Calculated properties

compound & space group & system & method & calculated direct gap E$_g$,dir [eV] \\
\hline
orthorhombic Cs$_2$S$_3$ & Cmc2$_1$ & [010]–[001] shear strain: +5.4% & HSE06@PBE & 2.445 \\
trigonal GaIn$_3$Te$_4$ & P3m1 & - & PBE0@PBE & 1.379 \\